DFT results

formula & space group & case & functional & remark & result \\
\hline
cation-ordered rock-salt trilithium niobate & - & $\mathrm{N_{O}}$ (next to 3 Li and 3 Nb), 1/16 substitution & GW (G0W0 from r2SCAN) & - & calculated widest gap near the Fermi level 2.870 eV; calculated gap between filled and empty levels 2.274 eV \\
MgLa2CoC & P4/mmm & Fe substituting for Co, 1 in 6 & rev-vdW-DF2 & doubtful: it includes the strain energy of another functional's geometry & substitution energy 0.13 eV \\
SrNi2Ga2 & - & (101) film, about 12 Å thick (on the ordered crystal's own axes), with Si for the outermost Ga & DFT-PBEsol & - & mean distance to the nearest neighbour 2.406 Å; height between the outermost atoms 9.993 Å; distance from a replaced site to the nearest atom of the rest of the film 2.201 Å \\
Mg5S4Se & I4/mmm & (100) surface, 3.7 Å film & HISS & - & calculated smallest direct gap 3.061 eV \\
TiTaNbRu3 & P4mm & (110) surface, 4.3 Å film & r2SCAN+SOC & - & density of states within about 0.2 eV of the Fermi level 0.773 states/eV per atom \\
tetragonal Ge$_{2}$Mn$_{2}$Y & #139 & - & DFT (r2SCAN) & doubtful & volume 18.3 Å³/atom \\
NbVMo$_{2}$ & Fm-3m, #225 & neutral vanadium antisite on the niobium site, supercell size: 32 atoms, reference: pure elements & DFT (r2SCAN) & - & defect formation energy 0.00 eV \\
In$_{6}$AlSb$_{7}$ & R3, #146 & - & r2SCANh & - & calculated widest gap near the Fermi level 0.781 eV; calculated gap between filled and empty levels 0.781 eV \\
TiAlN$_{2}$ & I-42d, #122 & $\mathrm{Zn_{Al}}$, 1/8 substitution & DFT-PBEsol & - & density of states within about 0.4 eV of the Fermi level 0.499 states/eV per atom \\
Ti$_{3}$MnFe$_{2}$ & P4/mmm, #123 & $\mathrm{Mn_{Fe}}^{0}$, cell size N$_{atoms}$ = 24 & DFT-PBEsol & - & mean outward shift of the defect site's first shell of neighbours -0.006 Å; largest shift of a host atom 0.009 Å \\
InGa6As7 & R3 & neutral Cu interstitial, 28-atom cell, from the pure elements & DFT (r2SCAN) & doubtful & defect formation energy 2.23 eV \\
Pd$_{9}$NiIn$_{2}$ & P4/mmm, #123 & $\mathrm{Fe_{Pd}}$ (site 3 of 4), 1/18 substitution & hybrid DFT (HSE06) & - & largest spin moment on one atom 3.529 μB \\
ZrRuCo$_{2}$B & P4/mmm, #123 & $\mathrm{V_{Co}}^{0}$, cell size N$_{atoms}$ = 30 & BEEF-vdW & - & density of states within about 0.4 eV of the Fermi level 0.549 states/eV per atom; spin polarisation near the Fermi level -23.71 %; net spin moment of the cell 4.343 μB; largest spin moment on one atom 0.657 μB \\
ordered Cd$_{0.4}$Hg$_{0.4}$Zn$_{0.2}$S & I-4m2, #119 & - & DFT-PBEsol & - & mean electron mass 0.06 m_e \\
CdHg4S2Se3 & I-4m2 & (100) surface, 8.5 Å film & vdW-DF3-opt1 & - & electron affinity 4.96 eV \\
Al5P2Sb3 & I-4m2 & - & DFT (LDA) & - & mean electron mass 0.18 m_e \\